1. BCl3 adsorbed on silicon (100)-(2×1) with one NH2 and one H on every dimer, the NH2 groups lined up on the same side of the row, molecularly adsorbed at 0.85 per nm²: RPBE-D3//r2SCAN+rVV10 (remark: not checked against measurements) adsorption energy (negative if bound) -1.30 eV
2. underdense amorphous InGaZnO4 of density 5.53 g/cm³, O atom (bonded to 1 In, 1 Ga and 2 Zn; 3.26 Å from the defect) at an O vacancy holding one H (charge +1; as H on metal; the missing O was bonded to 1 In and 2 Zn; nearest metals Zn at 1.5 Å, Zn at 1.6 Å, In at 2.5 Å, Ga at 2.9 Å and Zn at 3.4 Å): HSE06 on r2SCAN geometries (remark: such values missed their lab check; a learned potential made the glass) quadrupole coupling C_Q of ¹⁷O -3.40 MHz
3. polar o-HfO2 with 6.25% of the cations replaced by La and 1.56% of the O sites left vacant as compensation, (001) film, -2% epitaxial strain, one Hf30La2O63 SQS supercell: DFT (PBEsol) (remark: not checked against measurements) lattice constant a 5.154 Å, lattice constant b 4.943 Å, lattice constant c 5.159 Å
4. an isolated pair of neutral N and Zr atoms, lowest electronic state found: scalar-relativistic r2SCAN highest occupied orbital energy (0.45 Å apart) -3.95 eV, highest occupied orbital energy (0.5 Å apart) -3.65 eV, highest occupied orbital energy (0.6 Å apart) -3.37 eV, highest occupied orbital energy (0.7 Å apart) -3.13 eV, highest occupied orbital energy (0.8 Å apart) -2.20 eV, highest occupied orbital energy (0.9 Å apart) -2.15 eV
5. amorphous indium-zinc oxide (1:3 In:Zn), O atom (bonded to 1 In and 3 Zn; 2.81 Å from the defect) at interstitial H (charge -1; as a hydroxyl; nearest metals Zn at 2.3 Å, Zn at 2.3 Å, Zn at 2.4 Å, Zn at 2.5 Å and Zn at 2.7 Å): LAK on r2SCAN geometries (remark: such values missed their lab check; a learned potential made the glass; it may ionize in a larger cell; metals trap two of the electrons, and in HSE06 such forms are almost never as stable as charge +1; includes a lasting rearrangement of the glass; the sign means little, as η is near 1) quadrupole coupling C_Q of ¹⁷O -2.73 MHz
6. adsorbed SiF2I2 on Ni/Si-terminated NiSi(111): r2SCAN+rVV10//rev-vdW-DF2 (remark: the same calculation in rev-vdW-DF2 missed its lab check) adsorption energy (negative if bound) -0.62 eV, formation energy (against HF(g), SiH4(g), HI(g) and H2(g)) -4.61 eV
7. interstitial O in amorphous In-Ga-Zn oxide (In:Ga:Zn = 3:2:1), Fermi level at the conduction band minimum, against ½O2: HSE06 hybrid DFT (remark: a learned potential made the glass; not checked against measurements, and a related check on crystals missed) standard deviation over sites of the formation energy (charge 0) 0.22 eV, standard deviation over sites of the formation energy (charge -2) 0.20 eV
8. polar o-Hf0.5Zr0.5O2 with 3.12% of the cations replaced by Sr and 1.56% of the O sites left vacant as compensation, coherently strained (111) film, -2% biaxial, disorder represented by one Zr16Hf15SrO63 quasirandom cell, single ferroelectric domain, 1-axis long, 3-axis parallel to the fluorite-referenced polarization: r2SCAN meta-GGA (remark: not checked against measurements) piezoelectric constant d33,f of a clamped film (along its normal) -4.44 pm/V
9. H migration at Mo(110) (toward the bulk), 1.8 H/nm², most stable surface site → most stable subsurface site within the top 2.15 Å, no tunneling correction: r2SCAN+rVV10 + harmonic transition-state theory on rescaled rev-vdW-DF2 geometries and vibrations log10 of the rate constant in s⁻¹ (200 °C) -3.8, log10 of the rate constant in s⁻¹ (300 °C) -0.8, log10 of the rate constant in s⁻¹ (400 °C) 1.3
10. otherwise H-covered Ge(001)-2×1, with one Sn atom as the first atom's partner in its dimer, reaction Cl* + H* → HCl(g) (recombinative desorption) at neighbouring atoms of two dimers in one row (Ge-Cl and Ge-H), 2.56 nm² cell: r2SCAN+rVV10 zero-point correction to the reaction energy (to the separated products) -0.06 eV
11. gas-phase dissociative electron attachment e⁻ + InMe2(PH3) → InMe(PH3) + CH3⁻: ωB97M-V//ωB97X-D3(BJ) (remark: not checked against measurements) thermochemical threshold energy at 0 K 1.14 eV
12. Ga–As bond cleavage in GaCl2(H2O)-AsH2 (a cluster model of GaAs) by H3PO4 in aqueous solution, microsolvated by 3 extra waters, 1 mol/L etchant, metal binds the entering ligand first: LC-ωPBE-D3(BJ)/SMD//B3LYP-D4 (remark: this method missed its lab check; the change with temperature is unreliable; the metal has fewer neighbors than in many solids, so may react far more easily than its film; the metal may hold too few waters; ωB97M-V's barriers on metals are below measured ones) log10 of the Eyring rate per bond in s⁻¹ (80 °C, 1 mol/L of etchant) 5.1, log10 of the Eyring rate per bond in s⁻¹ (160 °C, 1 mol/L of etchant) 4.6